non-crystalline Al2O3 layer over a non-crystalline InGaZn4O7 underlayer, O atom (bonded to 1 Ga at 1.86 Å and 3 Zn at 2.00 to 2.11 Å; 3.3 Å from the defect's centre; 4.2 Å into the amorphous InGaZn4O7 from the interface) at an O vacancy (charge +2; 1.0 Å into the amorphous InGaZn4O7 from the interface) in a stack by HSE06 (remark: one small model of the interface; includes a wider rearrangement of the stack) => intrinsic-atomic-orbital (IAO) charge of O (ground state) -1.15 e
non-crystalline HfO2 layer over a non-crystalline InGa3Zn2O8 underlayer, O atom (bonded to 2 Ga at 1.80 to 1.91 Å and 1 Zn at 1.95 Å; 2.7 Å from the defect's centre; 5.6 Å into the amorphous InGa3Zn2O8 from the other interface) at an O vacancy with added N (charge 0; spin moment 1 μB; 6.4 Å into the amorphous InGa3Zn2O8 from the interface) in a stack by HSE06 (remark: one small model of the interface) => intrinsic-atomic-orbital (IAO) charge of O (ground state) -0.90 e
non-crystalline Al2O3 layer over a non-crystalline SiO2 underlayer, O atom (bonded to 1 Si at 1.68 Å and 2 Al at 1.89 to 1.97 Å; 2.3 Å from the defect's centre; 0.6 Å into the amorphous SiO2 from the interface) at an O vacancy with added H (charge -1; 1.4 Å into the amorphous Al2O3 from the interface) in a stack by HSE06 (remark: one small model of the interface; includes a wider rearrangement of the stack) => intrinsic-atomic-orbital (IAO) charge of O (ground state) -0.88 e
SiO2 on (1-100) 4H-SiC, O atom (bonded to 3 Si at 1.72 to 1.84 Å; 4.8 Å from the defect's centre; 5.9 Å into the amorphous SiO2 from the other interface) at an O vacancy (charge +2; 4.6 Å into the amorphous SiO2 from the interface) in a stack by HSE06 (remark: one small model of the interface; atoms move off their sites) => intrinsic-atomic-orbital (IAO) charge of O (ground state) -0.86 e
non-crystalline HfO2 layer over a non-crystalline InGaZnO4 underlayer, O atom (bonded to 1 H at 0.98 Å and 2 Hf at 2.09 to 2.31 Å; bonded to the added H; 4.1 Å into the amorphous HfO2 from the interface) at an O vacancy with added 2 H (charge +4; 5.3 Å into the amorphous HfO2 from the interface) in a stack by HSE06 (remark: one small model of the interface; includes a wider rearrangement of the stack; the passivant doesn't stay bonded at the defect) => intrinsic-atomic-orbital (IAO) charge of O (ground state) -0.80 e
relaxed Si0.25Ge0.75(001) capped with SiO2, O atom (bonded to 2 Si at 1.61 to 1.63 Å with an angle of 136°; 3.4 Å from the defect's centre; 1.6 Å into the amorphous SiO2 from the interface) at a Ge dangling bond (backed by two Ge and one Si) (charge 0; spin moment 1 μB; 0.5 Å into the Si0.25Ge0.75 from the interface) in a stack by HSE06 (remark: one small model of the interface; the alloy is an ordered stand-in) => intrinsic-atomic-orbital (IAO) charge of O (ground state) -0.91 e
(001)-oriented monoclinic HfO2 on amorphous SiO2, O atom (bonded to 1 Si at 1.62 Å and 1 Hf at 2.02 Å with an angle of 149°; 2.5 Å from the defect's centre; 1.3 Å into the amorphous SiO2 from the interface) at an O vacancy with added 2 H (charge +2; 0.9 Å into the monoclinic HfO2 from the interface) in a stack by HSE06 (remark: one small model of the interface) => intrinsic-atomic-orbital (IAO) charge of O (ground state) -0.87 e
GaN(0001) with an overlayer of Al2O3, O atom (bonded to 3 Al at 1.81 to 1.88 Å; 5.4 Å from the defect's centre; 3.2 Å into the amorphous Al2O3 from the interface at the Ga face (0001) of GaN) at an O vacancy (charge 0; 1.1 Å into the amorphous Al2O3 from the interface at the Ga face (0001) of GaN) in a stack by HSE06 (remark: one small model of the interface; the glass has partly ordered) => intrinsic-atomic-orbital (IAO) charge of O (ground state) -0.89 e
non-crystalline Al2O3 layer over a non-crystalline InGa3Zn2O8 underlayer, O atom (bonded to 3 Al at 1.79 to 1.82 Å; 2.6 Å from the defect's centre; 5.3 Å into the amorphous Al2O3 from the other interface) at an O vacancy with added N (charge 0; spin moment 1 μB; 5.2 Å into the amorphous Al2O3 from the interface) in a stack by HSE06 (remark: one small model of the interface; includes a wider rearrangement of the stack) => intrinsic-atomic-orbital (IAO) charge of O (ground state) -0.88 e